Simulation summary

Task: estimate the PBEsol on HSE06 geometries result for the nitrogen–titanium complex (N(C)–Ti(Si)) in 4H-SiC (4H polytype, charge 0, spin 1/2, on the hexagonal site of C and the quasi-cubic site of Si, about Cs symmetry, nucleus: C with 3 Si at 1.85 Å and 1 Ti at 2.13 Å, 2.13 Å from the atom with the most spin).
Answer: isotropic ¹³C hyperfine coupling constant -11.9 MHz, dipolar part of the ¹³C hyperfine interaction, (A∥ − A_iso)/2 -0.81 MHz and Voronoi spin population of the atom 0.015 electrons

Q: What does PBEsol on HSE06 geometries give for B on C's site next to N on C's site in C (Fd-3m) (charge -1, spin 1/2, about Cs symmetry, nucleus: C with 3 C at 1.48 Å, with the most spin)?
A: The isotropic ¹³C hyperfine coupling constant is 145 MHz, the dipolar part of the ¹³C hyperfine interaction, (A∥ − A_iso)/2 is 51.7 MHz and the Voronoi spin population of the atom is 0.436 electrons.